Calculated properties

compound & space group & case & theory & remark & result \\
\hline
MgZnV$_{2}$O$_{6}$ & Amm2, orthorhombic & - & DFT (r2SCAN) & - & computed band-gap energy 1.68 eV \\
Mg$_{2}$AgInS$_{4}$(010) slab & Cm, monoclinic & film 6.1 angstroms in thickness & DFT (r2SCAN) & - & E$_{surf}$ 0.57 J/m² \\
Zr3PdZn2 & P4/mmm & - & HISS & - & computed band-gap energy 0.00 eV \\
Cu$_{2}$CrS$_{4}$ & I$\bar{4}$2m, tetragonal & - & rVV10 & - & bulk elastic modulus 34 GPa \\
SrCoO$_{2}$Br & Cmcm, orthorhombic & - & DFT (r2SCAN) & - & density of states within about 0.4 eV of the Fermi energy 0.100 states/eV per atom; spin polarization near E$_{F}$ -99.98 %; highest spin moment of any atom 1.717 μ_B \\
potassium chromium disulfide (KCrS$_{2}$) & P$\bar{3}$m1, trigonal & (10$\bar{1}$0) surface plane, film 6.2 angstroms in thickness & SCAN+rVV10 & doubtful: it includes the strain energy of another functional's geometry & E$_{surf}$ 0.68 J/m² \\
BaSr$_{2}$Mg$_{2}$As$_{4}$ & C2/m, monoclinic & - & DFT (r2SCAN) & - & mass density 4.396 g/cc; average nearest-neighbour interatomic distance 2.818 Å; a-axis lattice constant 16.76 Å; length of lattice vector b 4.415 Å; cell length c 7.340 Å; conventional unit-cell parameter β 113.2 degrees \\
Ca$_{2}$Au$_{2}$Zn(100) slab & P4/mbm, tetragonal & film 11.0 angstroms in thickness & PBEsol+D3 & doubtful: it includes the strain energy of another functional's geometry & E$_{surf}$ 1.25 J/m² \\